Computed values

compound, space group, functional, bulk modulus [GPa]
Y-Ru-Ga compound YRuGa3, "Pm-3m, No. 221", r2SCAN+rVV10, 125
barium zirconium titanium oxide Ba4Zr3TiO12, "P4/mmm, No. 123", r2SCAN, 166
AsCdGePSn, "P1, No. 1", r2SCAN, 58
HgRb2Se4Si, "I-42m, No. 121", r2SCAN, 23
rubidium niobium selenide RbNb6Se8, "P-3, No. 147", r2SCAN+rVV10, 90
CaHf2N3, P-3m1, r2SCAN, 209
palladium tin silicide Pd5SnSi, "P4/mmm, No. 123", r2SCAN, 173
BaCaV4N8, P-31m, r2SCAN, 103